Relaxed structures from a DFT study of the reaction SnCl3* + H* → SnCl2* + HCl(g) (elimination from an adsorbed fragment; the group's Cl leaves with the other site's H) at two bonded surface atoms (Ge-SnCl3 and Ge-H) on otherwise H-covered Ge(110)

They can include metastable forms and reference structures, such as a clean host or a free molecule. Learned potentials proposed many of the starting structures, and made any amorphous part.

A slab (Cl3Ge60H23Sn), relaxed in r2SCAN+rVV10 with the first 24 atoms held:
87
Lattice="12.0007 0 0 0 11.3144 0 0 0 25" pbc="T T F"
H 0 0.889 6
H 4 0.889 6
H 8.001 0.889 6
H 2 3.354 6
H 6 3.354 6
H 10.001 3.354 6
H 0 6.546 6
H 4 6.546 6
H 8.001 6.546 6
H 2 9.011 6
H 6 9.011 6
H 10.001 9.011 6
Ge 0 0 7.257
Ge 4 0 7.257
Ge 8.001 0 7.257
Ge 2 4.243 7.257
Ge 6 4.243 7.257
Ge 10.001 4.243 7.257
Ge 0 5.657 7.257
Ge 4 5.657 7.257
Ge 8.001 5.657 7.257
Ge 2 9.9 7.257
Ge 6 9.9 7.257
Ge 10.001 9.9 7.257
Ge 0 1.416 9.235
Ge 4 1.414 9.24
Ge 8 1.416 9.236
Ge 2.002 2.827 9.236
Ge 5.998 2.827 9.236
Ge 10 2.827 9.234
Ge 0.001 7.071 9.236
Ge 4 7.073 9.242
Ge 7.999 7.072 9.236
Ge 1.999 8.484 9.233
Ge 6 8.484 9.233
Ge 10 8.484 9.237
Ge 4 0.002 11.237
Ge 8.002 0.003 11.227
Ge 11.998 0.003 11.227
Ge 2.001 4.238 11.231
Ge 5.999 4.238 11.232
Ge 10 4.243 11.223
Ge 0 5.655 11.226
Ge 4 5.654 11.241
Ge 8 5.655 11.226
Ge 1.999 9.903 11.218
Ge 6.001 9.903 11.218
Ge 10 9.897 11.229
Ge 8.006 1.418 13.22
Ge 11.994 1.419 13.219
Ge 2.006 2.817 13.22
Ge 5.994 2.817 13.22
Ge 10 2.839 13.219
Ge 4 7.118 13.219
Ge 8.004 7.063 13.22
Ge 11.996 7.063 13.22
Ge 1.978 8.499 13.213
Ge 6.021 8.499 13.213
Ge 10 8.485 13.225
Ge 4 1.386 13.256
Ge 4 5.61 15.149
Ge 1.975 4.242 15.202
Ge 6.025 4.242 15.202
Ge 10.001 4.258 15.2
Ge 8.007 5.651 15.206
Ge 11.994 5.651 15.206
Ge 1.972 9.907 15.193
Ge 6.027 9.907 15.193
Ge 10 9.917 15.196
Ge 3.999 11.254 15.237
Ge 8.008 11.308 15.191
Ge 11.992 11.309 15.19
H 8.002 0.888 16.443
H 11.996 0.891 16.441
H 2.022 3.348 16.449
H 5.98 3.348 16.449
H 10.001 3.357 16.446
H -0.001 6.554 16.449
H 8.001 6.554 16.449
H 1.893 8.97 16.408
H 6.106 8.971 16.409
H 10 9.025 16.45
H 3.999 0.84 16.484
Sn 4.002 6.64 17.61
Cl 4.005 8.855 18.389
Cl 2.144 5.743 18.73
Cl 5.86 5.741 18.729

A slab (Cl2Ge60H22Sn), relaxed in r2SCAN+rVV10 with the first 24 atoms held:
85
Lattice="12.0007 0 0 0 11.3144 0 0 0 25" pbc="T T F"
H 0 0.889 6
H 4 0.889 6
H 8.001 0.889 6
H 2 3.354 6
H 6 3.354 6
H 10.001 3.354 6
H 0 6.546 6
H 4 6.546 6
H 8.001 6.546 6
H 2 9.011 6
H 6 9.011 6
H 10.001 9.011 6
Ge 0 0 7.257
Ge 4 0 7.257
Ge 8.001 0 7.257
Ge 2 4.243 7.257
Ge 6 4.243 7.257
Ge 10.001 4.243 7.257
Ge 0 5.657 7.257
Ge 4 5.657 7.257
Ge 8.001 5.657 7.257
Ge 2 9.9 7.257
Ge 6 9.9 7.257
Ge 10.001 9.9 7.257
Ge 0.003 1.418 9.234
Ge 3.996 1.419 9.236
Ge 8.003 1.415 9.239
Ge 1.998 2.832 9.248
Ge 6 2.823 9.235
Ge 10.003 2.826 9.236
Ge 4 7.073 9.232
Ge 8.005 7.076 9.233
Ge 11.999 7.062 9.243
Ge 1.997 8.483 9.231
Ge 6 8.484 9.231
Ge 10.009 8.493 9.244
Ge 0.017 0.034 11.245
Ge 3.989 0.02 11.24
Ge 8.009 0 11.238
Ge 6.003 4.23 11.231
Ge 9.998 4.225 11.236
Ge 0.002 5.645 11.236
Ge 3.99 5.632 11.205
Ge 8.004 5.646 11.209
Ge 1.997 9.909 11.212
Ge 5.994 9.923 11.206
Ge 10.021 9.911 11.241
Ge 1.996 4.217 11.27
Ge 3.967 1.438 13.242
Ge 7.998 1.395 13.248
Ge 0.039 1.468 13.24
Ge 5.996 2.815 13.234
Ge 10.005 2.827 13.249
Ge 0.007 7.026 13.244
Ge 3.982 7.073 13.181
Ge 8.02 7.064 13.188
Ge 1.976 8.479 13.182
Ge 6.005 8.452 13.159
Ge 10.023 8.469 13.214
Ge 2.026 2.953 13.382
Ge 3.891 5.505 15.064
Ge 5.96 9.915 15.095
Ge 11.984 0.003 15.182
Ge 6.025 4.289 15.188
Ge 10.048 4.285 15.198
Ge 0.11 5.596 15.225
Ge 8.041 5.655 15.162
Ge 1.95 9.895 15.155
Ge 10.021 9.88 15.198
Ge 8.012 11.245 15.234
Ge 3.946 11.281 15.204
Ge 1.973 4.008 15.705
H 5.816 8.823 16.347
H 5.991 3.408 16.449
H 9.976 3.378 16.443
H 8.039 6.594 16.379
H 11.939 6.566 16.418
H 1.908 8.977 16.385
H 4.006 0.812 16.487
H 7.95 0.801 16.502
H 0.005 0.852 16.465
H 10.05 8.998 16.458
Sn 4.658 7.247 17.1
Cl 6.2 6.301 18.605
Cl 3.534 8.655 18.617

A slab (Cl2Ge60H22Sn), relaxed in r2SCAN+rVV10 with the first 24 atoms held:
85
Lattice="12.0007 0 0 0 11.3144 0 0 0 25" pbc="T T F"
H 0 0.889 6
H 4 0.889 6
H 8.001 0.889 6
H 2 3.354 6
H 6 3.354 6
H 10.001 3.354 6
H 0 6.546 6
H 4 6.546 6
H 8.001 6.546 6
H 2 9.011 6
H 6 9.011 6
H 10.001 9.011 6
Ge 0 0 7.257
Ge 4 0 7.257
Ge 8.001 0 7.257
Ge 2 4.243 7.257
Ge 6 4.243 7.257
Ge 10.001 4.243 7.257
Ge 0 5.657 7.257
Ge 4 5.657 7.257
Ge 8.001 5.657 7.257
Ge 2 9.9 7.257
Ge 6 9.9 7.257
Ge 10.001 9.9 7.257
Ge 3.997 1.416 9.234
Ge 8.004 1.412 9.239
Ge 11.999 1.42 9.23
Ge 2 2.831 9.241
Ge 6 2.825 9.234
Ge 9.999 2.834 9.24
Ge -0.001 7.07 9.241
Ge 3.999 7.076 9.232
Ge 7.999 7.074 9.235
Ge 1.997 8.484 9.239
Ge 6 8.485 9.24
Ge 10.001 8.48 9.234
Ge 1.997 4.25 11.236
Ge 5.996 4.249 11.217
Ge 9.995 4.256 11.231
Ge 0.001 5.665 11.242
Ge 3.996 5.669 11.228
Ge 7.99 5.67 11.232
Ge 1.989 9.892 11.238
Ge 6.005 9.897 11.239
Ge 10.011 9.877 11.234
Ge 3.997 11.297 11.215
Ge 8.013 11.301 11.226
Ge 11.995 11.311 11.21
Ge 3.988 1.43 13.182
Ge 8.013 1.413 13.204
Ge 11.991 1.415 13.186
Ge 1.99 2.83 13.226
Ge 6.01 2.815 13.191
Ge 10.002 2.838 13.216
Ge 3.996 7.106 13.218
Ge 7.996 7.08 13.235
Ge 10.013 8.461 13.237
Ge 0.017 7.028 13.276
Ge 1.983 8.497 13.253
Ge 5.996 8.515 13.261
Ge 3.955 5.541 15.082
Ge 3.95 0.002 15.152
Ge 8.002 0.014 15.194
Ge 11.948 0.019 15.167
Ge 10.017 4.238 15.211
Ge 6.03 4.254 15.15
Ge 8.025 5.641 15.197
Ge 1.938 9.947 15.226
Ge 9.981 9.915 15.185
Ge 5.992 9.968 15.244
Ge 2.019 4.06 15.348
Ge 0.064 5.558 15.253
H 8.039 0.923 16.436
H 11.904 0.941 16.389
H 3.886 1.025 16.412
H 6.005 3.35 16.401
H 9.965 3.318 16.445
H 0.044 6.467 16.496
H 7.992 6.525 16.456
H 9.997 9.045 16.455
H 1.952 9.075 16.488
H 5.986 9.087 16.501
Cl 3.969 6.739 16.954
Sn 3.169 2.787 17.535
Cl 1.279 1.712 18.541

A slab (Cl2Ge60H22Sn), relaxed in r2SCAN+rVV10 with the first 24 atoms held:
85
Lattice="12.0007 0 0 0 11.3144 0 0 0 25" pbc="T T F"
H 0 0.889 6
H 4 0.889 6
H 8.001 0.889 6
H 2 3.354 6
H 6 3.354 6
H 10.001 3.354 6
H 0 6.546 6
H 4 6.546 6
H 8.001 6.546 6
H 2 9.011 6
H 6 9.011 6
H 10.001 9.011 6
Ge 0 0 7.257
Ge 4 0 7.257
Ge 8.001 0 7.257
Ge 2 4.243 7.257
Ge 6 4.243 7.257
Ge 10.001 4.243 7.257
Ge 0 5.657 7.257
Ge 4 5.657 7.257
Ge 8.001 5.657 7.257
Ge 2 9.9 7.257
Ge 6 9.9 7.257
Ge 10.001 9.9 7.257
Ge -0.001 1.419 9.234
Ge 3.998 1.417 9.236
Ge 8.002 1.42 9.234
Ge 2.001 2.833 9.242
Ge 5.998 2.829 9.234
Ge 10.001 2.831 9.237
Ge 0.001 7.069 9.235
Ge 3.999 7.072 9.241
Ge 7.999 7.07 9.236
Ge 1.998 8.484 9.237
Ge 6.001 8.483 9.237
Ge 10 8.478 9.232
Ge 8.01 0.001 11.22
Ge 1.995 4.237 11.248
Ge 6.002 4.244 11.226
Ge 10.001 4.243 11.232
Ge 0 5.659 11.228
Ge 3.997 5.659 11.245
Ge 8.002 5.66 11.231
Ge 1.993 9.905 11.224
Ge 6.008 9.908 11.222
Ge 9.999 9.887 11.223
Ge 3.999 11.309 11.222
Ge 11.989 11.309 11.216
Ge 3.996 1.401 13.215
Ge 8.017 1.406 13.217
Ge 11.981 1.396 13.209
Ge 1.983 2.79 13.227
Ge 6.007 2.8 13.196
Ge 10.002 2.84 13.232
Ge 0.001 7.055 13.228
Ge 8.006 7.074 13.227
Ge 4.007 7.151 13.211
Ge 1.973 8.507 13.226
Ge 6.028 8.518 13.23
Ge 10.009 8.485 13.228
Ge 3.925 5.497 14.994
Ge 6.014 4.247 15.152
Ge 10.018 4.268 15.211
Ge 0.039 5.629 15.2
Ge 8.007 5.643 15.199
Ge 1.988 9.924 15.208
Ge 6.007 9.931 15.214
Ge 10.001 9.914 15.204
Ge 3.995 11.3 15.197
Ge 8.008 11.309 15.202
Ge 11.992 11.309 15.198
Ge 1.949 4.102 15.281
H 3.988 0.904 16.441
H 8.019 0.906 16.443
H 11.993 0.915 16.436
H 5.929 3.376 16.423
H 0.036 6.55 16.43
H 10.003 3.362 16.455
H 7.968 6.532 16.456
H 1.987 9.02 16.452
H 6.004 9.015 16.452
H 9.998 9.014 16.453
Cl 3.761 6.372 17.145
Sn 2.835 3.769 17.866
Cl 0.752 4.526 18.789

A slab (Cl2Ge60H22Sn), relaxed in r2SCAN+rVV10 with the first 24 atoms held:
85
Lattice="12.0007 0 0 0 11.3144 0 0 0 25" pbc="T T F"
H 0 0.889 6
H 4 0.889 6
H 8.001 0.889 6
H 2 3.354 6
H 6 3.354 6
H 10.001 3.354 6
H 0 6.546 6
H 4 6.546 6
H 8.001 6.546 6
H 2 9.011 6
H 6 9.011 6
H 10.001 9.011 6
Ge 0 0 7.257
Ge 4 0 7.257
Ge 8.001 0 7.257
Ge 2 4.243 7.257
Ge 6 4.243 7.257
Ge 10.001 4.243 7.257
Ge 0 5.657 7.257
Ge 4 5.657 7.257
Ge 8.001 5.657 7.257
Ge 2 9.9 7.257
Ge 6 9.9 7.257
Ge 10.001 9.9 7.257
Ge 0.001 1.419 9.234
Ge 3.998 1.418 9.235
Ge 8 1.42 9.233
Ge 2.001 2.834 9.249
Ge 5.998 2.829 9.233
Ge 10.001 2.829 9.235
Ge 0.003 7.07 9.233
Ge 3.998 7.07 9.242
Ge 7.999 7.071 9.234
Ge 2 8.484 9.237
Ge 6 8.483 9.237
Ge 10.001 8.479 9.232
Ge 4.001 0.001 11.223
Ge 8.004 0.001 11.219
Ge 6.001 4.242 11.224
Ge 10.001 4.242 11.228
Ge 0 5.659 11.225
Ge 3.998 5.657 11.247
Ge 8.001 5.659 11.226
Ge 2.001 9.904 11.225
Ge 6.003 9.904 11.223
Ge 9.997 9.896 11.217
Ge 11.994 11.308 11.215
Ge 1.996 4.236 11.264
Ge 4.004 1.394 13.226
Ge 8.009 1.405 13.216
Ge 11.979 1.392 13.212
Ge 1.986 2.78 13.247
Ge 6.005 2.81 13.199
Ge 9.998 2.832 13.223
Ge 4.009 7.124 13.227
Ge 8.006 7.078 13.215
Ge 11.998 7.085 13.203
Ge 1.988 8.505 13.227
Ge 6.022 8.509 13.23
Ge 10.001 8.498 13.218
Ge 3.941 5.472 15.028
Ge 0.047 5.635 15.143
Ge 6.037 4.234 15.174
Ge 10.022 4.28 15.184
Ge 8.01 5.652 15.186
Ge 1.996 9.926 15.206
Ge 6.004 9.922 15.212
Ge 9.996 9.916 15.2
Ge 4.002 11.3 15.21
Ge 8.001 11.307 15.201
Ge 11.993 11.301 15.196
Ge 1.948 4.096 15.313
H 4.003 0.901 16.445
H 8.011 0.903 16.443
H 11.99 0.907 16.434
H 6.007 3.348 16.426
H 10.026 3.386 16.441
H 0.026 6.527 16.406
H 7.99 6.539 16.445
H 1.979 9.02 16.449
H 6.016 9.006 16.449
H 9.992 9.008 16.445
Cl 3.762 6.454 17.146
Sn 2.203 4.33 18.059
Cl 4.079 2.902 18.495
